Compound, System, Functional, Remark, Spin density integrated over the atom's Voronoi cell [electrons], Atomic s spin population ρ_s (PAW sphere) [electrons], Atomic p spin population ρ_p (PAW sphere) [electrons], d-orbital spin population in the atom's PAW sphere [electrons]
Si (silicon), "Hf in an interstitial position, charge 0, spin 1, about C3v symmetry, nucleus: Si with 4 Si at 2.32 to 2.49 Å and 1 Hf at 2.47 Å, 2.47 Å from the atom with the most spin", HSE06, the ground state is unsure; sensitive to the k-mesh, 0.039, -0.002, -0.004, 0.007